DFT results

crystal	functional	remark	reaction energy (each species adsorbed separately) [eV]
dissociation of adsorbed AlBr into adsorbed Al and Br on Mo(111)	RPBE//rev-vdW-DF2	this method puts whole depositions too far uphill	-0.38
surface reaction Al(N(CH3)2)2Br(ads) → Al(N(CH3)2)Br(ads) + N(CH3)2(ads) on Al3Ti(110) with Al termination	r²SCAN+rVV10//rev-vdW-DF2	this method puts whole depositions too far uphill	0.02
dissociation of adsorbed CHCHO into adsorbed C2H2 and O on Cu(111)	r²SCAN+rVV10//rev-vdW-DF2	not checked against measurements	0.30
Cl loss from adsorbed Mo(NH3)Cl4 to give Mo(NH3)Cl3* and Cl* on β-Mo2N(001) with Mo/N termination	optB88-vdW//rev-vdW-DF2	this method puts whole depositions too far uphill	-0.12